First-principles data

PbSn$_3$Te$_2$Se$_2$ [Cmmm] by LDA (remark: doubtful: the cell and its end members may not have kept one structure) -> energy of mixing from PbSn3Te4 and PbSn3Se4 in the Cmmm structure 42.60 meV/atom